{"formula": "interstitial water molecule (undissociated or as an OH pair) in a-InGaZnO4", "case": "at a site beside a void where it rests at charge 0 as two hydroxyls, with O bonded to Zn at 1.92 Å, In at 2.11 Å, Zn at 2.24 Å, and O bonded to Ga at 1.96 Å, Zn at 2.17 Å, Ga at 2.20 Å", "xc": "DD-PBE0", "remark": "a learned potential made the glass; not checked against measurements, and a related check on crystals missed; one site in one model", "E(2 OH) − E(intact molecule) [eV]": -0.53}